First-principles data

formula & symmetry & system & functional & remark & formation energy [eV/atom] \\
\hline
Zn2GeSiN4 & I-42m & - & DFT (LDA) & doubtful: it includes the strain energy of another functional's geometry & -0.72 \\
YCu4Al2 & I4/mmm & - & AM05 & doubtful: it includes the strain energy of another functional's geometry & -0.35 \\
MoRu5 & Cmmm & - & optB86b-vdW & doubtful: it includes the strain energy of another functional's geometry & 0.06 \\
tetragonal CuIn2Pd2 & I4/mmm & - & PET-OMat-S (machine-learned potential) & - & -0.27 \\
H6NiO3F3 & R3m & - & DFT-r2SCAN & doubtful: it includes the strain energy of another functional's geometry & -1.36 \\
Be3ZnS2Te2 & P3m1 & - & DFT-PBEsol & - & -0.54 \\
monoclinic C3H9ClSn & P2_1/m & - & rVV10 & - & -0.26 \\
tetragonal Ag4Sc5Sn & P4/mmm & - & OFR2 & - & -0.34 \\
monoclinic Na2SbTe4Y & P2/m & - & r2SCAN-L & - & -1.02 \\
trigonal Ag2Cd6Ga & P-3m1 & - & SOGGA & - & 0.04 \\
orthorhombic BCoNi & Aem2 & - & PET-OMat-S (machine-learned potential) & - & -0.25 \\
trigonal Cd2PbS3 & P3m1 & - & AM05 & doubtful: it includes the strain energy of another functional's geometry & -0.48 \\
Ir3CuAl4 & I4/mmm & I4/mmm order with 50% unlike pairs & DFT-r2SCAN & - & -0.84 \\
trigonal Co3Cu3Mo4 & P3m1 & - & DFT-r2SCAN & - & 0.34 \\
monoclinic Cl4H2Pb2 & P2_1/c & - & DFT (LDA) & doubtful: it includes the strain energy of another functional's geometry & -0.67 \\
hexagonal GeOs3 & P6_3/mmc & - & DFT-HSE06 & - & 0.55 \\
monoclinic Co4Ge4V3W & Pm & - & N12 & - & -0.45 \\
rhombohedral BiMg2O6Y & R3 & - & DFT-HSE06 & - & -2.37 \\
orthorhombic As2TiV & Pmc2_1 & - & optB86b-vdW & doubtful: it includes the strain energy of another functional's geometry & -0.68 \\
FeTeCl7 & P1 & - & r2SCAN+D3(BJ) & - & -0.93 \\
tetragonal BaN2Y2 & I4/mmm & - & SevenNet-l3i5 (machine-learned potential) & - & -0.96 \\
Sc4TiCd5 & P4/mmm & - & optB88-vdW & doubtful: it includes the strain energy of another functional's geometry & -0.29 \\
monoclinic Hf2S2SnTe6Zr & P2/m & - & rev-vdW-DF2 & - & -0.84 \\
orthorhombic AgGaNiPd & Pmmm & - & DFT-r2SCAN & - & -0.20 \\
tetragonal Li2PbRaSe4 & I-42m & - & MS0 & - & -1.14 \\
hexagonal Ba2I6Sr & P-62m & - & SevenNet-l3i5 (machine-learned potential) & - & -1.88 \\
tetragonal Al5NiTaTi & P4/mmm & - & DFT-r2SCAN & - & -0.29 \\
monoclinic Au2BiSn & Cm & - & DFT-r2SCAN & - & -0.08 \\
tetragonal Au2CsO4P & I-42m & - & DFT-PBEsol & - & -1.13 \\
trigonal CaH6MgSr & P3m1 & - & N12 & - & -0.25 \\
orthorhombic AgAlRu3W3 & Pmm2 & - & DFT-r2SCAN & - & 0.28 \\
Mg4PtPd2Ag & R-3m & - & PET-OMat-S (machine-learned potential) & - & -0.63 \\